First-principles data

## slab model of the antipolar orthorhombic Pbca Hf0.5Zr0.5O2 (211) surface (free-standing, 5 cation layers), indexed on a 10.0 × 5.2 × 5.1 Å cell, Hf and Zr in alternate planes, with 4 × (O replaced by NH) on each face per 90 Å² cell
r2SCAN+rVV10 results
remark: not checked against measurements; sensitive to the arrangement of H
separation of cation layers 1 and 2 (layer 1 at the face with the higher vacuum level): 2.934 Å
separation of cation layers 2 and 3 (layer 1 at the face with the higher vacuum level): 2.950 Å
separation of cation layers 3 and 4 (layer 1 at the face with the higher vacuum level): 2.950 Å
separation of cation layers 4 and 5 (layer 1 at the face with the higher vacuum level): 2.937 Å

## bare C54-TiSi2(001), surface Ti atom (bonded to H and 7 Si, and to C of the adsorbate; level with the adsorbate-free surface's top heavy atom) beside intact adsorbed SiH3(NiPr2), coverage 0.64 per nm²
r2SCAN on r2SCAN+rVV10 geometries results
remark: the thin slab distorts; the surface is metastable, as it has a lower form; a bond of the surface opens
ground-state partial charge on Ti from Bader analysis: 1.25 e
Q_Bader of Ti (final state, incl. core-hole charge): 0.85 e

## amorphous In-Ga-Zn oxide (In:Ga:Zn = 3:1:1), In atom (neighbours O at 2.04, 2.05, 2.09, 2.10 and 2.45 Å; nearest metal Ga at 2.92 Å; 2.27 Å from the defect) at an O vacancy (charge +2; the missing O was bonded to 2 In and 1 Ga; nearest metals Ga at 1.7 Å, In at 2.1 Å, In at 2.3 Å, In at 3.2 Å and Ga at 3.3 Å)
LAK on r2SCAN geometries results
remark: such values missed their lab check, which had only other elements; a learned potential made the glass
¹¹⁵In quadrupolar coupling constant C_Q: 190 MHz
quadrupole asymmetry parameter η: 0.44

## a-SiO2 surface at a coverage of 4.1 OH/nm², gain peak (mostly the antisymmetric Si-O stretch of O bonded to two Si) in the infrared difference spectrum (after less before, reacting groups only, field normal to the surface, 20 cm-1 line width) of the step O-H* + SiMe3(NEt2) → O-SiMe2(NEt2)* + CH4, 1.5 nm² cell
r2SCAN+rVV10 results
remark: such values missed their lab check in r2SCAN+rVV10; one small patch, and a learned potential made the glass; the product may have lower forms
harmonic frequency: 1152 cm^-1

## gas-phase dissociation PMe2(tBu) → PMe2 + tBu
CCSD(T)//ωB97X-D3(BJ) results
remark: not checked against measurements
bond cleavage energy at 0 K: 2.88 eV

## amorphous gallium zinc oxide with an atomic Ga:Zn ratio of 5:1, O atom (bonded to 3 Ga; 3.10 Å from the defect) at interstitial H (charge -1; as a hydroxyl; nearest metals Ga at 2.5 Å, Zn at 2.5 Å, Ga at 2.6 Å, Ga at 2.7 Å and Ga at 2.9 Å)
r2SCAN results
remark: such values missed their lab check; a learned potential made the glass; metals trap two of the electrons
¹⁷O quadrupolar coupling constant C_Q: 5.68 MHz
quadrupole asymmetry parameter η: 0.39

## cassiterite (SnO₂), Re dopant on a Sn site, net magnetization 2 μB (q = +1), 3 μB (q = 0)
HSE06 results
remark: from an extrapolated curve; such barriers missed their lab check, and real ones can be far lower
classical thermal barrier for hole capture from the 1D configuration-coordinate model, starting charge state 0: 0.81 eV

## corundum (Al2O3), Si-Cl pair (Si_Al–Cl_O), charge -1, spin 1/2, about C1 symmetry, nucleus: O with 1 Si at 1.87 Å and 3 Al at 1.88 to 1.95 Å, 1.87 Å from the atom with the most spin
r2SCAN on HSE06 geometries results
remark: in a test radical the isotropic part was over 25% off the all-electron value
isotropic hyperfine parameter a for ¹⁷O: -30.2 MHz
¹⁷O anisotropic HFCC A_aniso (A∥ = A_iso + 2A_aniso): -6.50 MHz

## tetragonal SrTiO3 (space group I4/mcm, #140), Cr substitutional on Ti (Cr_Ti), net spin 1 μB at charge +1 and 2 μB at charge 0
DD-r2SCAN results
remark: depends on the cell's size; may include a distortion of the host itself; such values missed their lab check
vertical photoluminescence energy for electron capture at charge +1: 1.53 eV
vertical absorption energy for exciting a valence band electron to the defect at charge +1: 2.22 eV

## monoclinic HfO2 (space group P21/c), F on O's site next to Ti on Hf's site, on the O site with 3 Hf neighbours at a mean 2.08 Å, net spin 1 μB at charge 0 and 2 μB at charge -1
DD-r2SCAN results
remark: from an extrapolated curve; such barriers missed their lab check, and real ones can be far lower
classical thermal barrier for electron capture from the 1D configuration-coordinate model, starting charge state 0: 0.03 eV

## H diffusing along a symmetric Σ5 (310)[001] tilt boundary in BCC tungsten
PBEsol results
remark: the same calculation in r2SCAN missed its lab check
barrier to interstitial diffusion of H along [001]: 0.41 eV
barrier to interstitial diffusion of H along [1-30]: 0.64 eV

## gas-phase ion-pair formation e⁻ + Zr(OMe)4(SMe2) → Zr(OMe)4⁻ + Me2S⁺ + e⁻
ωB97M-V//ωB97X-D3(BJ) results
remark: not checked against measurements
thermodynamic threshold (T = 0 K): 9.49 eV